[LDA] Mg2Ga2S5, sheet, two layers, turned 180°, S over S: ionization potential = 5.66 eV
[r²SCAN+rVV10] PbAt₂, 2D form: ionization potential = 6.10 eV
[HISS] BSe (boron monoselenide), 2D form, bilayer, 0° twist, Se atop B: ionization potential = 6.36 eV
[PBEsol+D3(BJ)] ordered Ga₀.₅Al₀.₅Se₀.₅S₀.₅, 2D form, bilayer, 180° twist, Se on top of Se (remark: doubtful): ionization potential = 5.01 eV